Computed values

compound  symmetry  system  functional  remark  incompressibility [GPa]  experiment
orthorhombic Cd₃SSe₂  Immm  -  DFT (PBEsol)  -  75  -
trigonal TaWMo₂N₄ (tantalum tungsten molybdenum nitride)  P3m1  -  PET-OMat-S (machine-learned potential)  -  347  -
alpha-GeTe  R3m  -  DFT (PBEsol)  -  44  bulk modulus = 49.9 GPa
Rb2BaMgP2O8  P-3m1  -  DFT (PBEsol)  -  78  -
L10 PdNi  P4/mmm  -  PET-OMat-S (machine-learned potential)  -  175  -
cubic intermetallic LiIn₃  Pm3̄m  at the lattice parameters of YIn₃  PET-OMAD-S (machine-learned potential)  -  31  -
AuCuI2  P3m1  -  PET-OMat-S (machine-learned potential)  -  35  -
tetragonal RbGaF₄ (rubidium gallium fluoride)  I4̄m2  at the lattice parameters of CsGaF₄  DFT-LDA  -  13  -
orthorhombic YNbO₄ (yttrium niobate)  Cmmm  -  DFT (PBE)  -  168  -
rhombohedral intermetallic CoNi₃  R3̄m  -  PET-OMat-S (machine-learned potential)  -  197  -
cubic Ga₄SbN₃  P4̄3m  -  GFN1-xTB (tight binding)  -  78  -
tetragonal FeGa₂Te₄ (iron gallium telluride)  P4̄2m  -  SevenNet-0 (machine-learned potential)  not the ground state  25  -
tetragonal Pb₂HfTiO₆ (lead hafnium titanium oxide)  P4mm  -  SevenNet-0 (machine-learned potential)  -  100  -
WZrSe4  P-6m2  -  GFN1-xTB (tight binding)  -  50  -
Li2TaNbO6  P4/m  -  PET-OMAD-S (machine-learned potential)  -  150  -
orthorhombic TaNbSb₂ (tantalum niobium antimonide)  Imm2  -  PET-MAD-S 1.6+D3(BJ) (machine-learned potential)  -  123  -